First-principles data

Within HSE06 hybrid DFT, a substitutional Mn impurity at the Pb site (Mn(Pb)) in galena (PbS) (Fm-3m) is found to have a distance from the Mn atom to its nearest neighbour, S (charge 0) of 2.54 Å and a displacement of the Mn atom from the lattice site (charge 0) of 0.35 Å.

Within r²SCAN+rVV10, interstitial Mn in 1T-HfS2 (P-3m1) is found to have a distance from the Mn atom to its nearest neighbour, S (charge +2) of 2.53 Å and a distance from the Mn atom to its nearest neighbour, S (charge +1) of 2.54 Å.